Simulation summary

- C6H11N2O4P (P-1): r2SCAN+rVV10 nearest neighbours (H–O) 1.01 Å, nearest neighbours (H–N) 1.02 Å, nearest neighbours (C–H) 1.08 Å, nearest neighbours (C–C) 1.39 Å, nearest neighbours (P–O) 1.51 Å